Calculated properties

- B6As5Sb in Pm: PET-OMat-S (machine-learned potential) (remark: without LO-TO splitting) ω_max(Γ) 713 cm⁻¹
- ScTiCu4Ga2 in P4/mmm: MACE-MPA-0 (machine-learned potential) (remark: without LO-TO splitting) ω_max(Γ) 240 cm⁻¹
- NbRu3O8 in C2/m: SevenNet-l3i5 (machine-learned potential) (remark: without LO-TO splitting) ω_max(Γ) 705 cm⁻¹
- CsKOsO4 in I-4: BLYP (remark: without LO-TO splitting) ω_max(Γ) 836 cm⁻¹
- CsNa2PSe4 in I-42m: r2SCAN (remark: without LO-TO splitting) ω_max(Γ) 423 cm⁻¹
- C46H26Br6N8O12 in P-1: SevenNet-l3i5+D3(BJ) (machine-learned potential) (remark: without LO-TO splitting) ω_max(Γ) 3356 cm⁻¹
- Co4Al3Si in P4/mmm: PBEsol (remark: without LO-TO splitting) ω_max(Γ) 416 cm⁻¹
- Hf6AlGa in P-6m2: PBEsol (remark: without LO-TO splitting) ω_max(Γ) 263 cm⁻¹
- LaAu2ZnPb in P4/nmm: MACE-MPA-0 (machine-learned potential) (remark: without LO-TO splitting) ω_max(Γ) 212 cm⁻¹
- CH3Cl in P2_1/c, under an applied pressure of 2 GPa: rVV10 (remark: without LO-TO splitting) ω_max(Γ) 3116 cm⁻¹
- LaAlOSe2 in P4/nmm: MACE-MPA-0 (machine-learned potential) (remark: without LO-TO splitting) ω_max(Γ) 479 cm⁻¹
- TaNb2VN4 in Pmm2, (001)-plane biaxial strain: +3%, cell clamped out of plane: r2SCAN (remark: without LO-TO splitting) ω_max(Γ) 600 cm⁻¹
- Nb8Al in I4/mmm: PBEsol (remark: without LO-TO splitting) ω_max(Γ) 296 cm⁻¹
- Nb5Ir in C2/m: PBEsol (remark: without LO-TO splitting) ω_max(Γ) 250 cm⁻¹
- Y4Cu2ZnGa in R-3m: PBEsol (remark: without LO-TO splitting) ω_max(Γ) 165 cm⁻¹
- ZnAlAsSe in R3m: r2SCAN (remark: without LO-TO splitting) ω_max(Γ) 366 cm⁻¹
- BaPd5 in F-43m: PET-OMat-S (machine-learned potential) (remark: without LO-TO splitting) ω_max(Γ) 229 cm⁻¹
- Fe3Cu in Pm-3m: BEEF-vdW (remark: doubtful; without LO-TO splitting) ω_max(Γ) 286 cm⁻¹
- Fe3RhSi4 in R3: PET-OMat-S (machine-learned potential) (remark: without LO-TO splitting) ω_max(Γ) 444 cm⁻¹
- NiAl2Cu3 in Pmmm: LDA (remark: without LO-TO splitting) ω_max(Γ) 357 cm⁻¹
- BaAu2Si in R3m: MACE-MPA-0 (machine-learned potential) (remark: without LO-TO splitting) ω_max(Γ) 211 cm⁻¹
- NbVPd6 in P-6m2: MACE-MPA-0 (machine-learned potential) (remark: without LO-TO splitting) ω_max(Γ) 209 cm⁻¹
- CuAgSn6 in R-3: PET-OMat-S (machine-learned potential) (remark: without LO-TO splitting) ω_max(Γ) 175 cm⁻¹
- TaWSi3C5 in P3m1: PET-OMat-S (machine-learned potential) (remark: without LO-TO splitting) ω_max(Γ) 821 cm⁻¹